Calculated properties

Calculations on the clean (110) surface of tungsten with adsorbed chlorotrimethylsilane (intact molecule, surface coverage 0.88 nm^-2) with RPA@PBEsol//r2SCAN+rVV10 (remark: not checked against measurements; at best metastable, as a reacted form is lower in r2SCAN+rVV10) yield a binding energy to the surface (negative if bound) of -0.52 eV.
With HSE06-D3//r2SCAN+rVV10, we obtain for benzene adsorbed on bare Cu2O(111) (intact molecule, surface coverage 0.81 nm^-2) a binding energy to the surface (negative if bound) of -1.26 eV.
With RPBE-D3//r2SCAN+rVV10, we obtain for BMe3 adsorbed on α-cristobalite SiO2(101) with 2.4 OSiMe3 and 2.4 OH per nm² (intact molecule, surface coverage 0.61 nm^-2) (remark: not checked against measurements; one of several forms of this termination) a binding energy to the surface (negative if bound) of -0.43 eV.
With optB88-vdW//rev-vdW-DF2, we obtain for MoCp(CO)2(NO) adsorbed on Mo(321) (remark: the same calculation in rev-vdW-DF2 missed its lab check) a ΔE_ads (negative for stable adsorption) of -6.07 eV and a formation energy relative to Mo(s), CH₄(g), H₂O(g), NH₃(g) and H₂(g) of 5.35 eV.
With rev-vdW-DF2, we obtain for H2S adsorbed on bare CoSi2(111), ending in a Si-Co-Si trilayer (coverage 0.91 per nm², intact) (remark: not checked against measurements; at best metastable, as a reacted form is lower in r2SCAN+rVV10) a binding energy to the surface (negative if bound) of -0.67 eV.
Calculations on SiH4 adsorbed on fluorinated anatase TiO2(001), with 4.7 terminal F per nm² (intact molecule, surface coverage 0.78 nm^-2) with HSE06-D3//r2SCAN+rVV10 (remark: not checked against measurements; the real surface's reconstruction is left out) yield a binding energy to the surface (negative if bound) of -0.32 eV.
Calculations on atomic Cl adsorbate on non-crystalline HfO₂ with 6.7 OH per nm² (adsorbate loading of 0.84 per nm²) with rev-vdW-DF2//r2SCAN+rVV10 (remark: not checked against measurements; one small patch, and a learned potential made the glass) yield a binding energy to the surface (negative if bound) of -1.48 eV and an E(adsorbate/surface) − E(surface) − ½E(Cl₂) of -0.06 eV.
Calculations on Pt(MeCp)Me3 adsorbed on Si0.5Ge0.5(100), with OH on each dimer's Si and H on its Ge, on alternate sides of the row (intact molecule, surface coverage 0.82 nm^-2) with RPBE-D3//r2SCAN+rVV10 (remark: not checked against measurements; one random arrangement of the alloy) yield a binding energy to the surface (negative if bound) of -0.76 eV.
With optB88-vdW//rev-vdW-DF2, we obtain for CpH* on RhAl(110) (Al/Rh termination) (remark: the same calculation in rev-vdW-DF2 missed its lab check) a ΔE_ads (negative for stable adsorption) of -1.51 eV and an E_f (vs. CH₄(g), H₂(g)) of 4.46 eV.
With ωB97M-V//r2SCAN+rVV10, we obtain for clean MgO(100) with adsorbed CH₄ (intact molecule, surface coverage 0.71 nm^-2) a binding energy to the surface (negative if bound) of -0.18 eV.
Calculations on SiF₃N(CH₃)₂ on Si-terminated hexagonal MoSi₂(101̄1) with RPBE//rev-vdW-DF2 (remark: the same calculation in rev-vdW-DF2 missed its lab check) yield a ΔE_ads (negative for stable adsorption) of 0.26 eV and a ΔE_f (references: CH₄(g), NH₃(g), SiH₄(g), HF(g), H₂(g)) of -1.39 eV.
Calculations on SiMe2(NMe2)2 adsorbed on β-Si3N4(0001) with 6.0 OH and 6.0 NH per nm² (intact molecule, surface coverage 0.67 nm^-2) with HSE06-D3//r2SCAN+rVV10 (remark: not checked against measurements; the surface is metastable, as it has a lower form) yield a binding energy to the surface (negative if bound) of -1.01 eV.